First-principles data

At the HSE06 level, Sc2GeF8 (space group Pm) shows a calculated direct gap Eg^dir of 5.66 eV. At the r²SCAN+rVV10 level, Au3Rb3P2 (space group R-3m) shows a formation enthalpy of -0.55 eV atom⁻¹. According to r2SCAN, SnCs (space group P4_2/nmc) has a calculated band gap of 1.46 eV. At the r²SCAN+rVV10 level, MnAgTe2 (space group P4/mmm) shows a calculated band gap of 0.00 eV. At the r2SCAN level, Gd2AgGa3 (space group P3m1) shows a shear modulus of 48 GPa and a Young's modulus of elasticity of 119 GPa. At the r²SCAN with spin-orbit coupling in second variation level, MnBaGe (space group P4/nmm) shows an orbital moment mL of the most magnetic atom calculated with r²SCAN of 0.004 μ_B. According to HSE06, Li6O(O2)2 (space group P31m) has a calculated direct gap Eg^dir of 4.83 eV. At the PBE level, vanadium(III) chloride (space group R-3) shows a V/N of 28.3 Å^3/atom.